First-principles data

Q: What does LAK on r2SCAN geometries give for an H atom (neighbours Ga at 1.59 Å (which has 3 O), In at 2.39 Å (5 O); nearest O at 2.30 and 2.60 Å) at an O vacancy holding one H (charge -1; as H on metal; the missing O was bonded to 1 In, 2 Ga and 1 Zn; nearest metals Ga at 1.8 Å, Ga at 2.1 Å, In at 2.3 Å, Zn at 2.4 Å and In at 3.7 Å) in amorphous InGaZnO4 (a-InGaZnO4) (remark: such values missed their lab check, which had only other elements; a learned potential made the glass; metals trap two of the electrons, and in HSE06 such forms are almost never as stable as charge +1)?
A: The ²H NMR quadrupolar coupling parameter C_Q is 0.072 MHz and the quadrupolar asymmetry parameter η_Q is 0.06.